Computed values

Calculations on Sc<sub>Hf</sub> (site 3 of 3) in Hf<sub>5</sub>In [P4/mmm] (1 out of 20) with HSE06 yield an average DOS within approximately ±0.4 eV of the Fermi level of 0.708 states/eV per atom.

With r²SCAN, we obtain for the (110) surface of HfTiTaPd [P4mm] (9.1 Å film) a γ<sub>surf</sub> of 2.09 J/m².

With optPBE-vdW, we obtain for the (0001) Ba<sub>3</sub>MnN<sub>3</sub> surface [P6<sub>3</sub>/m] (t<sub>film</sub> = 5.4 Å) (remark: doubtful) a workfunction of 2.62 eV.

Calculations on the (100) CsHIF<sub>7</sub> surface [P-1] (t<sub>film</sub> = 10.2 Å) with r2SCAN+SOC yield a calculated band gap E<sub>g</sub> of 4.81 eV.

Calculations on HfZr<sub>3</sub>O<sub>8</sub> [Cm] with HISS yield a calculated widest DOS gap near the Fermi level E<sub>F</sub> of 6.519 eV and a calculated E<sub>gap</sub> (HOMO-LUMO) of 6.519 eV.

With HSEsol, we obtain for a neutral Mo vacancy (site 4 of 4) in Mo4SSe5Te2 [P3m1] (36-atom cell) a calculated E<sub>gap</sub> (HOMO-LUMO) of 0.000 eV.

With r²SCAN, we obtain for FePtCu<sub>2</sub> [I-4m2] a cell parameter a of 3.759 angstrom, a length of lattice vector c of 7.240 angstrom, a crystal density of 12.27 g/cm^3, a mean nearest-neighbour (NN) spacing of 2.609 angstrom and a closest atom–atom distance of 2.609 angstrom.

Calculations on a freestanding sheet of GeSSe [Pmm2] (1 layer thick) with HSE06+D3 (remark: doubtful) yield an electron affinity of 3.61 eV.

Calculations on Ba<sub>3</sub>Mg<sub>6</sub>CuAg<sub>2</sub>In<sub>3</sub> [Fmm2] with r²SCAN yield a calculated band gap E<sub>g</sub> of 0.00 eV.

Calculations on Pt<sub>Si</sub> in iron disilicide [P4/mmm] (25% Pt doping) with PBEsol yield an average DOS within approximately ±0.4 eV of the Fermi level of 0.818 states/eV per atom.

Calculations on the (101) FeAuZn surface [P4/nmm] (t<sub>film</sub> = 11.3 Å) with HSE12s yield a net magnetic moment μ of 1.05 μB/atom.

With r²SCAN, we obtain for Va<sub>Sn</sub><sup>×</sup> in RaAg<sub>2</sub>SnS<sub>4</sub> [I222] (vs. pure elements, 32 atoms/cell) an E<sub>f</sub> of 5.65 eV.

Calculations on the (010) surface of LuYO4 [Cm] (9.1 Å film) with LDA yield a calculated band gap E<sub>g</sub> of 2.45 eV.

Calculations on Nb<sub>Bi</sub><sup>×</sup> in Ba<sub>2</sub>BiNbO<sub>6</sub> [I4/m] (supercell of 40 atoms) with r²SCAN yield a total spin moment m<sub>s</sub> of the cell of 2 μB.

Calculations on MgNi<sub>3</sub>F<sub>8</sub> [R-3m] with PBEsol+SOC yield a largest on-site spin moment of 1.658 μB and a largest absolute orbital contribution to an atom's magnetic moment of 0.167 μB.

When bulk CoPS (pyrite-type derivative, tetragonal) is measured, the band gap is 0.4 eV (298 K). Calculations on the (110) cobalt phosphosulfide surface [P2<sub>1</sub>/c] (t<sub>film</sub> = 11.3 Å) with LDA yield a calculated band gap E<sub>g</sub> of 0.00 eV.